DFT results

With RPBE + defect scattering theory, we obtain for a substitutional Cu impurity (CuW) in wolfram (Im-3m) (remark: spin-orbit coupling would change it) a residual resistivity in the dilute limit of 8.00 μΩ cm per at.%.
With CCSD(T)//ωB97X-D3(BJ), we obtain for gaseous [LiCl]2 (name: lithium chloride dimer) (remark: not checked against measurements; the ion is at best metastable) an adiabatic electron affinity (the anion is rearranged) of 0.13 eV and an anion vertical detachment energy (the anion is rearranged) of 1.38 eV.
Calculations on COH* dissociation to OH* + C* on C49-TiSi2(021) (Si termination, a < c < b setting) with rev-vdW-DF2 (remark: this method missed its lab check) yield an activation barrier from the adsorbed reactant of 0.22 eV.
With PBEsol, we obtain for cubic YSn3 (remark: not checked against measurements; the phonons aren't converged) an electron-phonon coupling constant λ of 0.994, a transport electron-phonon coupling constant λ_tr of 1.03 and a logarithmic average phonon energy ω_log of 8.16 meV.
Calculations on an O atom (bonded to 3 Hf at 1.99 to 2.15 Å; 2.6 Å from the defect's centre; 4.1 Å into the monoclinic HfO2(010) from the electrode's outer plane) at interstitial N (2.1 Å into the monoclinic HfO2(010) from the electrode's outer plane) in a stack of monoclinic HfO2(010) between TiN(001) electrodes with LAK ΔSCF on r²SCAN geometries (remark: atoms' shifts narrowly missed their lab check; one small model of the interface; the stack has a lower, rebuilt form; includes a wider rearrangement of the stack; atoms move off their sites; the oxide's binding energies are probably too high) yield a core-level O 1s binding energy (from the Fermi level, calibrated to one measured line) of 530.97 eV.
With PBE0-D3(BJ)//ωB97X-D3(BJ), we obtain for the gas-phase dissociative ionization e⁻ + SiF3(StBu) → SiF3⁺ + StBu + 2 e⁻ (remark: not checked against measurements) a thermochemical threshold energy at 0 K of 13.19 eV.
With HSE06, we obtain for the Σ19 (331)[1-10] symmetric tilt grain boundary in diamond-cubic Si (remark: from thin grains and few k-points, so it can be tenths of an eV off) a theoretical band gap of 1.17 eV, a highest occupied level relative to the bulk valence band maximum of -0.04 eV and a lowest empty level relative to the bulk conduction band minimum of -0.01 eV.
Calculations on the As interstitial (As_i) in zincblende gallium(III) antimonide (F-43m) (best-case growth conditions for incorporation, μ_As = -0.46 eV with the elemental standard state as zero) with r²SCAN+rVV10 with HSE06 band edges + a polaron self-interaction correction (remark: an unsure finite-size correction; a lower state may be missing; not checked against measurements) yield a formation energy with Fermi level at valence band top (charge 0) of 3.31 eV.
With optB88-vdW//rev-vdW-DF2, we obtain for the reaction Ta(CH3O)5* + H* → Ta(CH3O)4* + CH3OH* on Si-terminated TaSi2(10-12) (remark: the same calculation in rev-vdW-DF2 missed its lab check; the saddle is only one stage's, and another may be higher; DFT didn't follow the whole path) an activation barrier from the separately adsorbed reactants of 1.60 eV.
With rev-vdW-DF2, we obtain for the reaction BH2N(C(CH3)(NCH3))(CH3)* → BHN(C(CH3)(NCH3))(CH3)* + H* on Rh(111) (remark: this method missed its lab check) an activation barrier from the adsorbed reactant of 0.03 eV and an energy of the transition state relative to the gas-phase reactant of -2.78 eV.
Calculations on Re on the Si site (ReSi) in alpha-quartz silicon(IV) oxide (charge -1, spin 2, about C2 symmetry, nucleus: Si with 4 O at 1.58 to 1.63 Å, 3.18 Å from the atom with the most spin, mean of 2 alike) with HSE06 (remark: the ground state is unsure; the isotropic part lacks core polarization) yield a principal ²⁹Si hyperfine value (smallest in size) of -5.37 MHz, a principal ²⁹Si hyperfine value (middle in size) of -5.86 MHz and a principal ²⁹Si hyperfine value (largest in size) of -7.74 MHz.
With ωB97M-V//ωB97X-D3(BJ), we obtain for the gas-phase dissociative electron attachment e⁻ + MoCpMe(CO) → MoCp(CO) + CH3⁻ (remark: not checked against measurements; a ground state's spin is unsure) a thermochemical threshold energy at 0 K of 2.42 eV.
Calculations on Ga on the Be site (GaBe) in α-beryllium monoxide (q = +1) with r²SCAN + T-matrix (remark: not checked against measurements; the defect's scattering is probably a little low; a weak resonance can come from the cell's size) yield a resonant phonon-scattering frequency of 5.1 THz.
Calculations on an In atom (bonded to 6 O; 3.91 Å from the defect) at interstitial H (charge +1; as a hydroxyl; nearest metals Zn at 2.6 Å, Zn at 2.6 Å, In at 2.6 Å, Zn at 2.8 Å and Zn at 2.8 Å) in amorphous In-Ga-Zn-O (In:Ga:Zn = 5:1:6) with HSE06 on r²SCAN geometries (remark: such values missed their lab check, which had only other elements; a learned potential made the glass; includes a lasting rearrangement of the glass) yield a quadrupole coupling C_Q of ¹¹⁵In of -224 MHz.
With HSE06 on r²SCAN geometries, we obtain for a Zn atom (bonded to 3 O; to 4 O without the defect; 3.83 Å from the defect) at an O vacancy (charge 0; the missing O was bonded to 1 In and 2 Zn; nearest metals Zn at 1.6 Å, In at 1.8 Å, Zn at 2.1 Å, Zn at 3.8 Å and In at 4.0 Å) in a-InGaZnO4 at a low density of 5.24 g/cm³ (remark: such values missed their lab check; a learned potential made the glass) a quadrupole coupling C_Q of ⁶⁷Zn of 55.2 MHz.
With DD-PBE0, we obtain for H_i in a-Ga-Zn-O (Ga:Zn = 1:5) (simulation cell of 150 atoms, sample ID 3) (remark: a learned potential made the glass; not checked against measurements) a transition level below conduction band (+1/-1, between each charge's most stable site, counting only the hydride at -1) of -0.11 eV and a transition level below conduction band (+1/-1, between each charge's most stable site) of -0.03 eV.